Q: What does r²SCAN+U+rVV10 give for Al2 Br6 I2 Ti1 (C2/m)?
A: The density of states effective mass for electrons is 11 m_0, the effective DOS N_c (T = 300 K) is 9.1e+20 cm^-3, the spacing of the two lowest conduction bands in the spin channel of the CBM is 0.50 eV, the hole DOS mass m_dh is 14 m_0, the N_v at room temperature is 1.3e+21 cm^-3 and the ΔE to next VB (same spin) is 0.10 eV.

Task: estimate the r²SCAN+rVV10 result for K1 Na1 S3 Ti1 (Cmcm).
Answer: density of states effective mass for electrons 1.4 m_0, effective DOS N_c (T = 300 K) 4.3e+19 cm^-3, E_CB2 − E_CB1 0.68 eV, hole effective mass 1.3 m_0, hole DOS mass m_dh 3.8 m_0 and N_v at room temperature 1.8e+20 cm^-3

Task: estimate the r²SCAN+rVV10 result for As4 In2 Sr3 (C2/m).
Answer: density of states effective mass for electrons 0.87 m_0, effective DOS N_c (T = 300 K) 2e+19 cm^-3, E_CB2 − E_CB1 0.94 eV, hole effective mass 0.44 m_0, hole DOS mass m_dh 1.1 m_0 and N_v at room temperature 2.9e+19 cm^-3

Task: estimate the r²SCAN+rVV10 result for Ac1 Pu1 Rb2 Te4 (P2/m).
Answer: density of states effective mass for electrons 16 m_0, effective DOS N_c (T = 300 K) 1.5e+21 cm^-3, spacing of the two lowest conduction bands in the spin channel of the CBM 0.01 eV, hole effective mass 4.2 m_0, hole DOS mass m_dh 3.1 m_0 and N_v at room temperature 1.4e+20 cm^-3

Task: estimate the r²SCAN result for Al1 O8 Rb1 Se2 (P-3).
Answer: density of states effective mass for electrons 0.63 m_0, effective DOS N_c (T = 300 K) 1.3e+19 cm^-3, E_CB2 − E_CB1 0.90 eV, hole effective mass 4.0 m_0, hole DOS mass m_dh 5.9 m_0 and N_v at room temperature 3.6e+20 cm^-3

Task: estimate the r²SCAN result for F7 Ir1 Yb1 (P2₁).
Answer: density of states effective mass for electrons 16 m_0, effective DOS N_c (T = 300 K) 1.6e+21 cm^-3, spacing of the two lowest conduction bands in the spin channel of the CBM 0.00 eV, E_CBM(opposite spin) − E_CBM 2.76 eV, hole effective mass 28 m_0 and hole DOS mass m_dh 10 m_0

Task: estimate the r²SCAN+rVV10 result for C₁₉H₁₂BrN₃O₂ (P-1).
Answer: density of states effective mass for electrons 13 m_0, effective DOS N_c (T = 300 K) 1.2e+21 cm^-3, E_CB2 − E_CB1 0.06 eV, hole effective mass 4.5 m_0, hole DOS mass m_dh 6.2 m_0 and N_v at room temperature 3.9e+20 cm^-3

Task: estimate the r²SCAN+rVV10 result for C12H10Eu2O16 (P-1).
Answer: density of states effective mass for electrons 13 m_0, effective DOS N_c (T = 300 K) 1.2e+21 cm^-3, spacing of the two lowest conduction bands in the spin channel of the CBM 0.01 eV, E_CBM(opposite spin) − E_CBM 3.17 eV, hole effective mass 3.9 m_0 and hole DOS mass m_dh 4.2 m_0

Q: What does r²SCAN give for B3 F12 Sc1 (P6₃/m)?
A: The density of states effective mass for electrons is 17 m_0, the effective DOS N_c (T = 300 K) is 1.7e+21 cm^-3, the E_CB2 − E_CB1 is 0.00 eV, the hole DOS mass m_dh is 49 m_0, the N_v at room temperature is 8.6e+21 cm^-3 and the energy spacing of the two uppermost valence bands is 0.00 eV.

Q: What does r²SCAN give for CaAgVO4 (Pnma)?
A: The density of states effective mass for electrons is 2.5 m_0, the effective DOS N_c (T = 300 K) is 9.9e+19 cm^-3, the E_CB2 − E_CB1 is 0.00 eV, the hole effective mass is 1.9 m_0, the hole DOS mass m_dh is 4.1 m_0 and the N_v at room temperature is 2.1e+20 cm^-3.

Task: estimate the r²SCAN+U result for Na2CeCoF8 (P2/m).
Answer: density of states effective mass for electrons 22 m_0, effective DOS N_c (T = 300 K) 2.6e+21 cm^-3, spacing of the two lowest conduction bands in the spin channel of the CBM 0.02 eV, hole DOS mass m_dh 27 m_0, N_v at room temperature 3.6e+21 cm^-3 and ΔE to next VB (same spin) 0.05 eV

Task: estimate the r²SCAN+rVV10 result for Au2 Ca1 F12 (P-4m2).
Answer: density of states effective mass for electrons 2.8 m_0, effective DOS N_c (T = 300 K) 1.1e+20 cm^-3, E_CB2 − E_CB1 0.00 eV, hole effective mass 4.5 m_0, hole DOS mass m_dh 10 m_0 and N_v at room temperature 8.2e+20 cm^-3

Q: What does r²SCAN give for Cu3PSe4 (Pmn21)?
A: The density of states effective mass for electrons is 0.11 m_0, the effective DOS N_c (T = 300 K) is 9.4e+17 cm^-3, the E_CB2 − E_CB1 is 0.32 eV, the hole effective mass is 0.68 m_0, the hole DOS mass m_dh is 0.87 m_0 and the N_v at room temperature is 2e+19 cm^-3.

Task: estimate the r²SCAN+U result for manganese molybdate (MnMoO₄) (Cmcm).
Answer: density of states effective mass for electrons 14 m_0, effective DOS N_c (T = 300 K) 1.2e+21 cm^-3, spacing of the two lowest conduction bands in the spin channel of the CBM 0.00 eV, hole effective mass 3.0 m_0, hole DOS mass m_dh 4.0 m_0 and N_v at room temperature 2e+20 cm^-3

Task: estimate the r²SCAN result for Ge1 Na1 O4 Rh1 (Imma).
Answer: density of states effective mass for electrons 0.84 m_0, effective DOS N_c (T = 300 K) 1.9e+19 cm^-3, E_CB2 − E_CB1 0.51 eV, hole effective mass 3.7 m_0, hole DOS mass m_dh 13 m_0 and N_v at room temperature 1.2e+21 cm^-3

Task: estimate the r²SCAN+rVV10 result for C₁₆H₁₂I₂ (R-3m).
Answer: density of states effective mass for electrons 1.5 m_0, effective DOS N_c (T = 300 K) 4.7e+19 cm^-3, E_CB2 − E_CB1 1.22 eV, hole effective mass 1.8 m_0, hole DOS mass m_dh 5.0 m_0 and N_v at room temperature 2.8e+20 cm^-3

Q: What does r²SCAN+U give for Ce1 Ho3 K4 O8 (R-3m)?
A: The density of states effective mass for electrons is 0.47 m_0, the effective DOS N_c (T = 300 K) is 8e+18 cm^-3, the spacing of the two lowest conduction bands in the spin channel of the CBM is 0.12 eV, the E_CBM(opposite spin) − E_CBM is 0.10 eV, the hole DOS mass m_dh is 13 m_0 and the N_v at room temperature is 1.2e+21 cm^-3.

Task: estimate the r²SCAN result for Ag2 Ge1 S3 Se1 Sr1 (P1).
Answer: density of states effective mass for electrons 0.27 m_0, effective DOS N_c (T = 300 K) 3.6e+18 cm^-3, E_CB2 − E_CB1 1.48 eV, hole effective mass 0.44 m_0, hole DOS mass m_dh 0.46 m_0 and N_v at room temperature 7.9e+18 cm^-3

Q: What does r²SCAN+U give for Mn3 O16 P4 Ti1 (Pm)?
A: The density of states effective mass for electrons is 1.3 m_0, the effective DOS N_c (T = 300 K) is 3.9e+19 cm^-3, the spacing of the two lowest conduction bands in the spin channel of the CBM is 1.25 eV, the E_CBM(opposite spin) − E_CBM is 0.28 eV, the hole effective mass is 3.6 m_0 and the hole DOS mass m_dh is 2.5 m_0.

Task: estimate the r²SCAN+rVV10 result for Li1 Na2 Np3 Se6 (C2/m).
Answer: density of states effective mass for electrons 0.67 m_0, effective DOS N_c (T = 300 K) 1.4e+19 cm^-3, spacing of the two lowest conduction bands in the spin channel of the CBM 0.24 eV, E_CBM(opposite spin) − E_CBM 0.60 eV, hole effective mass 1.5 m_0 and hole DOS mass m_dh 1.5 m_0

Q: What does r²SCAN give for F7 H1 K3 Nb1 O1 (C2/c)?
A: The density of states effective mass for electrons is 26 m_0, the effective DOS N_c (T = 300 K) is 3.3e+21 cm^-3, the E_CB2 − E_CB1 is 0.00 eV, the hole effective mass is 22 m_0, the hole DOS mass m_dh is 16 m_0 and the N_v at room temperature is 1.6e+21 cm^-3.

Task: estimate the r²SCAN+rVV10 result for barium zirconium selenide (BaZrSe₃) (Pnma).
Answer: density of states effective mass for electrons 0.90 m_0, effective DOS N_c (T = 300 K) 2.1e+19 cm^-3, E_CB2 − E_CB1 0.02 eV, hole effective mass 0.61 m_0, hole DOS mass m_dh 0.68 m_0 and N_v at room temperature 1.4e+19 cm^-3

Task: estimate the r²SCAN result for B2 O6 Rb3 Y1 (P-3m1).
Answer: density of states effective mass for electrons 0.57 m_0, effective DOS N_c (T = 300 K) 1.1e+19 cm^-3, E_CB2 − E_CB1 1.95 eV, hole effective mass 2.2 m_0, hole DOS mass m_dh 3.9 m_0 and N_v at room temperature 1.9e+20 cm^-3

Task: estimate the r²SCAN result for Sr7ZrN6 (Pbcn).
Answer: density of states effective mass for electrons 0.41 m_0, effective DOS N_c (T = 300 K) 6.6e+18 cm^-3, E_CB2 − E_CB1 0.70 eV, hole effective mass 9.5 m_0, hole DOS mass m_dh 10 m_0 and N_v at room temperature 8e+20 cm^-3